Simulation summary

Crystal; Space group; System; Theory; Remark; Cohesive stress at a rigid separation of 2.2 Å [GPa]
molybdenum; Im3̄m, cubic; (100) cleavage through a layer of substitutional Li on Mo sites, 2.52 Li atoms/nm² (1 per 4 primitive surface cells), charge-neutral supercell, cleaved between atomic layers 1.58 Å apart; DFT-r2SCAN; r2SCAN probably overstates the clean faces' magnetism; 10.5